Simulation summary

DFT-r2SCAN predicts that 197Au Mössbauer spectroscopy of HfAuZn₂ (space group Cmcm) has a quadrupole splitting ΔEQ of Au of 1.51 mm/s, a Vzz(Au) of 13.1 ×10²¹ V/m² and a quadrupole asymmetry parameter for gold of 0.75.
DFT-r2SCAN gives 193Ir Mössbauer spectroscopy of BaIrAl₆ (space group P4/mmm) a quadrupole splitting ΔEQ of Ir of 1.19 mm/s, a Vzz(Ir) of 7.72 ×10²¹ V/m² and a quadrupole asymmetry parameter for iridium of 0.00.
DFT-r2SCAN gives 197Au Mössbauer spectroscopy of Cu₃AuS₂ (space group R-3m) a quadrupole splitting ΔEQ of Au of -5.29 mm/s, a Vzz(Au) of -49.9 ×10²¹ V/m² and a quadrupole asymmetry parameter for gold of 0.00.
DFT-r2SCAN predicts that 197Au Mössbauer spectroscopy of TiMoAuAl (space group Pmmm) has a quadrupole splitting ΔEQ of Au of 3.29 mm/s, a Vzz(Au) of 27.9 ×10²¹ V/m² and a quadrupole asymmetry parameter for gold of 0.85.
DFT-r2SCAN predicts that 197Au Mössbauer spectroscopy of Ca₃Au₂Si₄ (space group C2/m) has a quadrupole splitting ΔEQ of Au of 4.04 mm/s, a Vzz(Au) of 37.6 ×10²¹ V/m² and a quadrupole asymmetry parameter for gold of 0.30.
DFT-r2SCAN predicts that 197Au Mössbauer spectroscopy of Cu₂AuPSe₄ (space group I-42m) has a quadrupole splitting ΔEQ of Au of 1.66 mm/s, a Vzz(Au) of 15.6 ×10²¹ V/m² and a quadrupole asymmetry parameter for gold of 0.00.
DFT-r2SCAN predicts that 197Au Mössbauer spectroscopy of Ba₂PtAuZn (space group P2₁/m) has a quadrupole splitting ΔEQ of Au of 1.90 mm/s, a Vzz(Au) of 17.9 ×10²¹ V/m² and a quadrupole asymmetry parameter for gold of 0.07.
DFT-r2SCAN gives 193Ir Mössbauer spectroscopy of CaIrGa₅ (space group P4/mmm) a quadrupole splitting ΔEQ of Ir of 0.45 mm/s, a Vzz(Ir) of 2.90 ×10²¹ V/m² and a quadrupole asymmetry parameter for iridium of 0.00.
DFT-r2SCAN gives 197Au Mössbauer spectroscopy of LaAuAl₄Si₂ (space group R-3m) a quadrupole splitting ΔEQ of Au of 0.68 mm/s, a Vzz(Au) of 6.38 ×10²¹ V/m² and a quadrupole asymmetry parameter for gold of 0.00.
DFT-r2SCAN predicts that 193Ir Mössbauer spectroscopy of Ce₃Ir₂B₂N₃ (space group I4/mmm) has a quadrupole splitting ΔEQ of Ir of 8.04 mm/s, a Vzz(Ir) of 52.2 ×10²¹ V/m² and a quadrupole asymmetry parameter for iridium of 0.00.
r²SCAN+rVV10 predicts that 193Ir Mössbauer spectroscopy of IrTe₆Br₃ (space group R-3c) has a quadrupole splitting ΔEQ of Ir of -0.42 mm/s, a Vzz(Ir) of -2.72 ×10²¹ V/m² and a quadrupole asymmetry parameter for iridium of 0.00.
DFT-r2SCAN gives 197Au Mössbauer spectroscopy of SrLaAu₂ (space group P4/mmm) a quadrupole splitting ΔEQ of Au of -0.59 mm/s, a Vzz(Au) of -5.47 ×10²¹ V/m² and a quadrupole asymmetry parameter for gold of 0.35.
DFT-r2SCAN predicts that 193Ir Mössbauer spectroscopy of Ni₂Ir (space group Immm) has a quadrupole splitting ΔEQ of Ir of -1.07 mm/s, a Vzz(Ir) of -6.88 ×10²¹ V/m² and a quadrupole asymmetry parameter for iridium of 0.24.
DFT-r2SCAN gives 193Ir Mössbauer spectroscopy of Nb₅IrPt₄ (space group P4/mmm) a quadrupole splitting ΔEQ of Ir of 0.41 mm/s, a Vzz(Ir) of 2.66 ×10²¹ V/m² and a quadrupole asymmetry parameter for iridium of 0.00.
DFT-r2SCAN predicts that the 197Au Mössbauer spectrum of La2Au3Ga6 (space group P-62m) has a quadrupole splitting ΔEQ of Au of 0.45 mm/s, a Vzz(Au) of 4.03 ×10²¹ V/m² and a quadrupole asymmetry parameter for gold of 0.61.
DFT-r2SCAN predicts that 193Ir Mössbauer spectroscopy of Y₂NiIr₂ (space group C2/c) has a quadrupole splitting ΔEQ of Ir of -5.35 mm/s, a Vzz(Ir) of -32.7 ×10²¹ V/m² and a quadrupole asymmetry parameter for iridium of 0.61.